Calculated properties

DFT-r2SCAN gives As2CsIr2Pr3Ru6Si6 (No. 115) a density of 8.03 g/cm³ and a states at Fermi level of 0.364 per eV per atom.
r2SCAN+rVV10 predicts that Sc5Te8 (No. 12) has a density of 5.28 g/cm³, an energy above competing phases of 29 meV/atom, a cohesive energy of 4.52 eV/atom and a states at Fermi level of 0.28 per eV per atom.
DFT-r2SCAN predicts that La6Ac2O10NF (P2/m) has a density of 7.18 g/cm³, an energy above competing phases of 41 meV/atom and a cohesive energy of 6.72 eV/atom.
DFT-r2SCAN gives Bi4O11Rb2 (No. 12) a density of 6.32 g/cm³, an energy above competing phases of 56 meV/atom and a cohesive energy of 3.54 eV/atom.
DFT-r2SCAN gives Si (I-43m) a density of 2.11 g/cm³, an energy above competing phases of 108 meV/atom and a cohesive energy of 4.56 eV/atom. In experiments on Si (Fd-3m), the cohesive energy is 4.63 eV per atom (0 K). In experiments on Si (cubic, Fd-3m), the density is 2.33 g/cm³ (298 K).
DFT-r2SCAN predicts that Ba3N39Na6Zr26 (No. 1) has a density of 5.35 g/cm³, an energy above competing phases of 41 meV/atom, a cohesive energy of 6.31 eV/atom and a states at Fermi level of 0.23 per eV per atom.
r2SCAN+U predicts that tungsten(V) oxide (W2O5) (No. 15) has a density of 9.02 g/cm³ and an energy above competing phases of 59 meV/atom.
DFT-HSE06 gives CsCu2TaS4 (C2/m) a density of 5.10 g/cm³ and an energy above competing phases of 139 meV/atom.
DFT-r2SCAN gives Na3NiHfV3O12 (Ia-3) a density of 4.44 g/cm³, an energy above competing phases of -19 meV/atom and a cohesive energy of 5.70 eV/atom.
DFT-r2SCAN predicts that Ag3Al4C2Ta4 (No. 164) has a density of 9.86 g/cm³, an energy above competing phases of 43 meV/atom, a cohesive energy of 5.76 eV/atom and a states at Fermi level of 0.20 per eV per atom.
DFT-r2SCAN predicts that GaN3W (No. 67) has a density of 5.56 g/cm³, an energy above competing phases of 214 meV/atom and a cohesive energy of 5.35 eV/atom.
DFT-r2SCAN gives AgHgPd4Y (No. 65) a density of 11.18 g/cm³, an energy above competing phases of 23 meV/atom, a cohesive energy of 3.96 eV/atom and a states at Fermi level of 0.22 per eV per atom.
DFT-r2SCAN gives NbTc4Ge2 (P42/mnm) a density of 9.71 g/cm³, a cohesive energy of 5.73 eV/atom and a states at Fermi level of 0.60 per eV per atom.
DFT-r2SCAN gives Be17Ta2 (No. 166) a density of 5.14 g/cm³, an energy above competing phases of -26 meV/atom, a cohesive energy of 4.43 eV/atom and a states at Fermi level of 0.19 per eV per atom. When it is measured, the density is 5.05 g/cm³ (X-ray density).
DFT-PBEsol predicts that Ni2TaTe3 (No. 11) has a density of 8.49 g/cm³ and a states at Fermi level of 0.41 per eV per atom.
r2SCAN+U gives triclinic iron orthovanadate a density of 3.64 g/cm³ and an energy above competing phases of 0 meV/atom. In experiments on it, the density is 3.68 g/cm³.
DFT-r2SCAN predicts that zirconium monosilicide (ZrSi) (No. 225) has a density of 5.03 g/cm³, a cohesive energy of 5.93 eV/atom and a states at Fermi level of 0.197 per eV per atom. When ZrSi (phase not stated) is measured, the density is 5.65 g/cm³ (X-ray).
DFT-r2SCAN predicts that GeSc4Se2 (No. 63) has a density of 4.59 g/cm³, an energy above competing phases of 80 meV/atom, a cohesive energy of 4.90 eV/atom and a states at Fermi level of 0.65 per eV per atom.
r2SCAN+rVV10 gives CdGaLiO3 (No. 166) a density of 6.23 g/cm³ and a cohesive energy of 4.13 eV/atom.
r2SCAN+rVV10 predicts that Gd2O8Rb4SrTh (No. 12) has a density of 6.27 g/cm³, an energy above competing phases of 6 meV/atom and a cohesive energy of 5.57 eV/atom.
r2SCAN+rVV10 gives Cd10Mg4SnTe16 (No. 121) a density of 5.24 g/cm³, an energy above competing phases of 43 meV/atom and a cohesive energy of 2.64 eV/atom.
r2SCAN+D4 gives MoSb3 (Cmce) a density of 8.35 g/cm³, an energy above competing phases of 41 meV/atom and a states at Fermi level of 0.36 per eV per atom.
r2SCAN+rVV10 predicts that α-plumbic oxide has a density of 9.79 g/cm³, an energy above competing phases of -56 meV/atom, a cohesive energy of 3.96 eV/atom and a states at Fermi level of 0.02 per eV per atom. Experimentally, it has a density of 9.8 g/cm³ (α, columbite, X-ray density). Experimentally, PbO2 (P42/mnm) has a cohesive energy of 970.7 kJ/mol (298 K).
r2SCAN+rVV10 gives P4S13V2 (No. 2) a density of 2.41 g/cm³, an energy above competing phases of -14 meV/atom and a cohesive energy of 3.89 eV/atom.